First-principles data

According to r²SCAN, SiO$_{2}$ (space group P6$_{3}$22) ((11-20) plane strained biaxially by +0.75%) (remark: doubtful) has a directionally averaged hole effective mass (harmonic mean) of 1.698 m_e.
At the PBE+D3(BJ) level, NaInCl$_{4}$ (space group R-3m) (pressurized to 1.5 GPa) (remark: doubtful) shows a directionally averaged hole effective mass (harmonic mean) of 1.634 m_e.
At the GGA-PBE level, MgCd$_{2}$PbO$_{4}$ (space group Amm2) (remark: doubtful) shows a directionally averaged hole effective mass (harmonic mean) of 3.820 m_e.
According to LDA, Sn$_{2}$S$_{3}$Se (space group Imm2) (under uniaxial strain of +2.4% in the [100] direction, other dimensions fixed) (remark: doubtful) has a directionally averaged hole effective mass (harmonic mean) of 0.932 m_e.
At the r²SCAN level, Cd$_{3}$BeZnSeTe$_{4}$ (space group C222) shows a directionally averaged hole effective mass (harmonic mean) of 0.260 m_e.
According to r²SCAN, SiGe (space group R3m) has a directionally averaged hole effective mass (harmonic mean) of 0.190 m_e.
At the TASK level, cubic perovskite SrHfO$_{3}$ (remark: doubtful) shows a directionally averaged hole effective mass (harmonic mean) of 1.323 m_e.
At the GGA-PBE level, Zn$_{4}$TeSe$_{3}$ (space group P-43m) (pressurized to 8 GPa) shows a directionally averaged hole effective mass (harmonic mean) of 0.228 m_e.
According to GGA-PBE, Ba$_{2}$MnS$_{3}$ (space group P-6) (remark: doubtful: the gap is so narrow that the bands may be inverted) has a directionally averaged hole effective mass (harmonic mean) of 2.053 m_e.
According to r²SCAN, GeSi$_{2}$O$_{6}$ (space group C2) (remark: doubtful) has a directionally averaged hole effective mass (harmonic mean) of 3.460 m_e.
According to GGA-PBEsol, SnO$_{2}$ (space group I4$_{1}$/amd) (cell parameters taken from TiO$_{2}$) (remark: doubtful) has a directionally averaged hole effective mass (harmonic mean) of 2.661 m_e.
According to LDA (VWN), ZrPCl (space group P3m1) (remark: doubtful) has a directionally averaged hole effective mass (harmonic mean) of 1.215 m_e.
At the GGA-PBE level, Ga$_{3}$AlN$_{4}$ (space group Cm) shows a directionally averaged hole effective mass (harmonic mean) of 0.478 m_e.
At the GGA-PBE level, RbKCa$_{2}$F$_{6}$ (space group Fm-3m) (uniaxial [001] strain of +2%) (remark: doubtful) shows a directionally averaged hole effective mass (harmonic mean) of 3.849 m_e.
According to GGA-PBE, Mg$_{7}$SeTe$_{6}$ (space group R-3m) has a directionally averaged hole effective mass (harmonic mean) of 0.360 m_e.
At the GGA-PBE level, NaLiNb$_{2}$O$_{6}$ (space group R3) ((11-20) plane strained biaxially by -0.8%) shows a directionally averaged hole effective mass (harmonic mean) of 3.259 m_e, a strain energy per atom of 0.992 meV atom⁻¹ and an average in-plane normal stress (+ tensile, − compressive) of -1.544 GPa.
According to LDA, YScO$_{3}$ (space group P2/m) ((001) plane strained biaxially by -0.5%) has a directionally averaged hole effective mass (harmonic mean) of 0.871 m_e.
According to RPBE, Ga$_{5}$AlN$_{6}$ (space group Cm) has a directionally averaged hole effective mass (harmonic mean) of 0.436 m_e.
According to r²SCAN, YScIn2N4 (space group R-3m) (R-3m order with 33% unlike pairs) has a directionally averaged hole effective mass (harmonic mean) of 0.441 m_e.
According to GGA-PBEsol, GeSi$_{4}$C$_{5}$ (space group P3m1) (cell parameters taken from SnSi$_{4}$C$_{5}$) has a directionally averaged hole effective mass (harmonic mean) of 0.521 m_e.
At the GGA-PBEsol level, Ba$_{2}$CoSe$_{2}$O$_{6}$Cl$_{2}$ (space group Pnnm) (uniaxial [010] strain of -1%) (remark: doubtful) shows a directionally averaged hole effective mass (harmonic mean) of 6.261 m_e.
At the GGA-PBE level, GaB$_{3}$N$_{2}$P$_{2}$ (space group P3m1) shows a directionally averaged hole effective mass (harmonic mean) of 0.397 m_e.
At the GGA-PBEsol level, La$_{2}$ScAlO$_{6}$ (space group P4/mmm) (pressurized to 6 GPa) (remark: doubtful) shows a directionally averaged hole effective mass (harmonic mean) of 0.905 m_e.
At the SCAN level, MgSn5O6 (space group Cm) shows a directionally averaged hole effective mass (harmonic mean) of 0.793 m_e.
According to RPBE, rhombohedral KNbO$_{3}$ (remark: doubtful) has a directionally averaged hole effective mass (harmonic mean) of 1.739 m_e.
At the r²SCAN level, pyrite-type MgTe$_{2}$ (space group Pa-3) ((111) plane strained biaxially by +3%) (remark: doubtful) shows a directionally averaged hole effective mass (harmonic mean) of 0.593 m_e.
According to GGA-PBEsol, K3TaO8 (space group I-42m) (+0.75% biaxial strain in the (001) plane) (remark: doubtful: two programs disagree under PBEsol) has a directionally averaged hole effective mass (harmonic mean) of 3.552 m_e.
According to GGA-PBE, CsRbCl$_{8}$ (space group Pc) (remark: doubtful) has a directionally averaged hole effective mass (harmonic mean) of 4.818 m_e.
According to r2SCAN+D4, In$_{3}$AlN$_{4}$ (space group Pm) (biaxially strained by +1.5% in the (100) plane, cell otherwise fixed) has a directionally averaged hole effective mass (harmonic mean) of 0.255 m_e.
According to r²SCAN, Hf$_{2}$ZrTiO$_{8}$ (space group R3m) (pressurized to 4 GPa) has a directionally averaged hole effective mass (harmonic mean) of 0.744 m_e.
At the r²SCAN level, AuScSe2 (space group P3m1) (remark: doubtful: the gap is so narrow that the bands may be inverted) shows a directionally averaged hole effective mass (harmonic mean) of 0.090 m_e.
According to r2SCAN+D3(BJ)-ATM, SnGeSi$_{2}$O$_{8}$ (space group Pm) ((001) plane strained biaxially by -1.5%) has a directionally averaged hole effective mass (harmonic mean) of 1.480 m_e, a strain energy per atom of 5.480 meV atom⁻¹ and an average in-plane normal stress (+ tensile, − compressive) of -6.434 GPa.